* gallium arsenide (GaAs) [P6₃mc], (112̄0) IDB*, repeated every 30 Å: r2SCAN (remark: not checked against measurements; a shift away from the gap comes only from the repetition) computed bandgap narrowing -0.040 eV, valence band maximum relative to that of the perfect crystal -0.014 eV, conduction-band-edge shift with respect to the defect-free crystal, ΔE_CBM 0.026 eV
* BAs [F4̄3m], (110) antiphase boundary, after sliding sideways from the ideal structure, repeated every 30 Å: TASK on r2SCAN geometries (remark: not checked against measurements) computed bandgap narrowing 0.357 eV, valence band maximum relative to that of the perfect crystal 0.025 eV, conduction-band-edge shift with respect to the defect-free crystal, ΔE_CBM -0.332 eV
* aluminum phosphide (AlP) [F4̄3m], (110) antiphase domain boundary with a lateral shift, after sliding sideways from the ideal structure, repeated every 30 Å: HSE06 on r2SCAN geometries (remark: not checked against measurements; a shift away from the gap comes only from the repetition) computed bandgap narrowing 0.181 eV, valence band maximum relative to that of the perfect crystal 0.217 eV, conduction-band-edge shift with respect to the defect-free crystal, ΔE_CBM 0.036 eV
* ZnSe [F-43m], intrinsic stacking fault on (111), under 2% compressive biaxial strain in the plane, repeated every 46 Å: HSE06 on r2SCAN geometries (remark: not checked against measurements; a shift away from the gap comes only from the repetition) computed bandgap narrowing -0.001 eV, valence band maximum relative to that of the perfect crystal 0.006 eV, conduction-band-edge shift with respect to the defect-free crystal, ΔE_CBM 0.007 eV
* GaN [P63mc], I2 stacking fault on (0001), under 2% compressive biaxial strain in the plane, repeated every 47 Å: r2SCAN (remark: not checked against measurements) computed bandgap narrowing 0.042 eV, valence band maximum relative to that of the perfect crystal 0.019 eV, conduction-band-edge shift with respect to the defect-free crystal, ΔE_CBM -0.024 eV
* SiC [F4̄3m], (110) antiphase boundary, after sliding sideways from the ideal structure, under 3% compressive strain along the plane's normal, counting the work against that constant stress, repeated every 28 Å: HSE06 on r2SCAN geometries (remark: not checked against measurements; a shift away from the gap comes only from the repetition; not converged with the faults' spacing) computed bandgap narrowing 0.803 eV, valence band maximum relative to that of the perfect crystal 0.843 eV, conduction-band-edge shift with respect to the defect-free crystal, ΔE_CBM 0.039 eV
* BN [F-43m], twin lamella three spacings thick on (111), both faces together, repeated every 50 Å: HSE06 on r2SCAN geometries (remark: not checked against measurements; a shift away from the gap comes only from the repetition) computed bandgap narrowing -0.014 eV, valence band maximum relative to that of the perfect crystal 0.029 eV, conduction-band-edge shift with respect to the defect-free crystal, ΔE_CBM 0.043 eV
* Ge [P6₃/mmc], I3 (T2) fault on the (0001) plane, repeated every 53 Å: TASK on r2SCAN geometries (remark: not checked against measurements; a shift away from the gap comes only from the repetition) computed bandgap narrowing -0.027 eV, valence band maximum relative to that of the perfect crystal -0.019 eV, conduction-band-edge shift with respect to the defect-free crystal, ΔE_CBM 0.009 eV
* CdSe [F-43m], twin lamella three spacings thick on (111), both faces together, repeated every 53 Å: r2SCAN (remark: not checked against measurements; a shift away from the gap comes only from the repetition) computed bandgap narrowing -0.005 eV, valence band maximum relative to that of the perfect crystal 0.004 eV, conduction-band-edge shift with respect to the defect-free crystal, ΔE_CBM 0.008 eV
* zinc sulfide (ZnS) [F4̄3m], (111) extrinsic stacking fault, repeated every 50 Å: r2SCAN (remark: not checked against measurements; a shift away from the gap comes only from the repetition) computed bandgap narrowing -0.007 eV, valence band maximum relative to that of the perfect crystal 0.004 eV, conduction-band-edge shift with respect to the defect-free crystal, ΔE_CBM 0.010 eV
* indium phosphide (InP) [F4̄3m], coherent (111) twin boundary, a rotation twin, under 2% tensile biaxial strain in the plane, repeated every 34 Å: TASK on r2SCAN geometries (remark: not checked against measurements; a shift away from the gap comes only from the repetition) computed bandgap narrowing -0.018 eV, valence band maximum relative to that of the perfect crystal -0.005 eV, conduction-band-edge shift with respect to the defect-free crystal, ΔE_CBM 0.013 eV
* beryllium oxide (BeO) [P6₃mc], (101̄0) IDB*, under 2% compressive biaxial strain in the plane, repeated every 30 Å: HSE06 on r2SCAN geometries (remark: not checked against measurements) computed bandgap narrowing 0.050 eV, valence band maximum relative to that of the perfect crystal 0.035 eV, conduction-band-edge shift with respect to the defect-free crystal, ΔE_CBM -0.015 eV, computed E_g without the fault 9.854 eV
* InN [P63mc], I2 stacking fault on (0001), under 3% tensile strain along the plane's normal, counting the work against that constant stress, repeated every 47 Å: HSE06 on r2SCAN geometries (remark: not checked against measurements) computed bandgap narrowing 0.050 eV, valence band maximum relative to that of the perfect crystal 0.026 eV, conduction-band-edge shift with respect to the defect-free crystal, ΔE_CBM -0.024 eV, computed E_g without the fault 0.480 eV
* aluminum nitride (AlN) [F4̄3m], (111) nanotwin three interplanar spacings thick, both faces together, repeated every 53 Å: HSE06 on r2SCAN geometries (remark: not checked against measurements) computed bandgap narrowing 0.128 eV, valence band maximum relative to that of the perfect crystal 0.122 eV, conduction-band-edge shift with respect to the defect-free crystal, ΔE_CBM -0.007 eV, computed E_g without the fault 4.544 eV
* ZnO [P63mc], I1 stacking fault on (0001), under 2% compressive biaxial strain in the plane, repeated every 51 Å: r2SCAN (remark: not checked against measurements) computed bandgap narrowing 0.012 eV, valence band maximum relative to that of the perfect crystal 0.005 eV, conduction-band-edge shift with respect to the defect-free crystal, ΔE_CBM -0.007 eV
* magnesium oxide (MgO) [Fm3̄m], (111) coherent twin boundary with an anion twin plane, repeated every 29 Å: HSE06 on r2SCAN geometries (remark: not checked against measurements) computed bandgap narrowing 0.357 eV, valence band maximum relative to that of the perfect crystal 0.354 eV, conduction-band-edge shift with respect to the defect-free crystal, ΔE_CBM -0.003 eV, computed E_g without the fault 6.539 eV